Computed values

3C-silicon carbide (F-43m, #216), pair made of an Al dopant on a Si site and an Al dopant on a Si site (Al_Si–Al_Si), 3C polytype, charge -1, spin 1/2, about C2v symmetry, nucleus: C with 3 Si at 1.85 to 1.87 Å and 1 Al at 2.01 Å, 3.13 Å from the atom with the most spin, mean of 2 alike
functional: HSE
isotropic ¹³C hyperfine coupling a: 19.8 MHz
axial ¹³C hyperfine coupling b (A∥ = a + 2b): 12.2 MHz
net spin on the atom (in its Voronoi cell): 0.117 electrons
net s spin on the atom (in its PAW sphere): 0.005 electrons
net p spin on the atom (in its PAW sphere): 0.068 electrons

diamond (carbon), pair made of substitutional N and substitutional Al (N_C–Al_C), charge +1, spin 1/2, about Cs symmetry, nucleus: C with 4 C at 1.52 to 1.55 Å, 2.36 Å from the atom with the most spin, mean of 2 alike, the lower in isotropic coupling's size of 2 such
functional: DD-PBE0 on HSE06 geometries
remark: probably depends on the cell's size
isotropic ¹³C hyperfine coupling a: 6.34 MHz
axial ¹³C hyperfine coupling b (A∥ = a + 2b): 3.12 MHz
net spin on the atom (in its Voronoi cell): 0.021 electrons